Calculated properties

r²SCAN+rVV10 gives B2 K1 Pt6 Tl1(10-12) in P6/mmm (remark: perhaps lowered by a distortion) a surface energy per unit area of 1.28 J/m².

DFT-HSE06 predicts that Bi2 O2 Te1 in I4/mmm (remark: with spin-orbit coupling) has an energy relative to the most stable decomposition products of 45 meV/atom.

DFT-r2SCAN gives ZrTaP in Pnma a calculated density of 9.90 g/cm^3, an energy relative to the most stable decomposition products of -62 meV/atom, a cohesive energy per atom of 6.78 eV atom⁻¹ and an electronic density of states at the Fermi level N(E_F) of 0.45 per eV per atom.

r²SCAN+rVV10 gives As2Te2S in R-3m an atomic volume of 25.7 A^3/atom.

DFT-HSE06 gives Ge2 P2 S6 in R-3 a calculated E_gap of 1.98 eV.

DFT-r2SCAN predicts that Al4 Ni15 V1 in P4/mmm has a minimum site-exchange energy of two unlike atoms of -0.15 eV.

DFT-r2SCAN predicts that B2 Cr1 Ir5 Mg2 in P4/mbm has a maximum magnetic moment on an individual atom of 2.46 Bohr magnetons, a μ_0M of 0.00 T, a magnitude of the spin polarization at the Fermi level of 0.00 % and an energy gain of the FM state over the most stable alternative spin configuration of -85 meV per magnetic atom.

DFT-r2SCAN gives GaTi4N3 in P63/mmc (anion: N) a reaction energy for hydrolysis to NH₃ of -1.12 eV per H₂O.

DFT-HSE06 gives 2H-MoS₂ a calculated lowest direct bandgap of 2.08 eV and a calculated electronic band gap E_g with SOC included of 1.45 eV.

DFT-r2SCAN predicts that the (211) surface of antiperovskite Pr3InN in Pm-3m has a surface energy per unit area of 1.18 J/m².

DFT-r2SCAN predicts that In1 N1 V2(10-12) in P6₃/mmc has a work function Φ of 3.96 eV.

DFT-r2SCAN predicts that C1 N3 Sc8 in R-3m has a shear modulus μ of 61 GPa and a modulus of elasticity in tension of 153 GPa.